Calculated properties

Compound, System, Theory, Remark, Result
single gas-phase pair of neutral He and Co atoms, "lowest state found, E(AB) − E(A) − E(B)", scalar-relativistic r2SCAN, not checked against measurements; r2SCAN's free Co atom has a configuration that isn't the lowest in CCSD(T), interaction energy at a separation of 1 Å 8.208 eV; interaction energy at a separation of 1.1 Å 4.919 eV; interaction energy at a separation of 1.2 Å 3.025 eV; interaction energy at a separation of 1.3 Å 1.948 eV; interaction energy at a separation of 1.4 Å 1.315 eV; interaction energy at a separation of 1.5 Å 0.867 eV
"dissociative (e,2e) reaction of gas-phase SiF2(OSiH3) leading to neutral SiF(OSiH3) and the F⁺ ion", -, CCSD(T)//ωB97X-D3(BJ), not checked against measurements, thermochemical threshold at 0 K 21.89 eV
bare (111)-oriented rhodium surface, "N atom (in N2; bonded to N, and to Rh of the surface) of reacted N2O (split into N2 (on Rh) and O (on Rh)), adsorbed at an areal density of 1.01/nm²", PBEsol ΔSCF on r2SCAN+rVV10 geometries, not checked against measurements; other products may be lower, "ΔBE(N 1s) relative to N-bonded N in N2O gas, after adding the adsorbate-free surface work function Φ -2.74 eV"
europium-doped tetragonal HfO2 (space group P42/nmc) with Eu on 12.5% of its cation sites and compensating vacancies on 3.12% of its O sites, "no applied stress, one SQS realization with cell contents Hf28Eu4O62", LDA, "not checked against measurements; the tetragonal cell is distorted, and is tetragonal only on average", "pseudocubic short-axis length 5.073 angstrom; median of the three pseudocubic lattice parameters 5.075 angstrom; max(a_pc, b_pc, c_pc) 5.080 angstrom"